DFT results

Q: What does ωB97X-D3(BJ) give for gaseous Hf(allyl)(NMe2)3 (name: (allyl)tris(dimethylamido)hafnium)?
A: The smallest N-Hf-allyl angle is 102 degrees and the largest N-Hf-allyl angle is 130 degrees.